Computed values

As measured, unstrained ScN (rock-salt, Fm-3m) has a smallest direct gap of 2.1 eV. At the hybrid DFT (HSE06) level, the scandium nitride ScN (P6_3/mmc, #194) ([0001], [1-100] shear strain component = +3.38%) shows a calculated direct band gap of 2.238 eV.